Computed values

| compound | symmetry | case | theory | remark | smallest-magnitude principal value of the ¹⁰³Rh hyperfine tensor [MHz] | principal component of the ¹⁰³Rh A tensor intermediate in absolute value [MHz] | ¹⁰³Rh principal hyperfine coupling of largest magnitude [MHz] | core-polarization part of the isotropic ¹⁰³Rh hyperfine coupling [MHz] |
|---|---|---|---|---|---|---|---|---|
| monoclinic HfO2 | P21/c | Rh on Hf's site, charge +1, spin 1, about C1 symmetry, nucleus: Rh with 6 O at 1.84 to 2.14 Å, part of the defect and with the most spin | HSE06 hybrid DFT | transition-metal guests' couplings missed their lab check; the orbital term is left out, and may be large | 16.4 | 47.4 | 50.6 | 12.5 |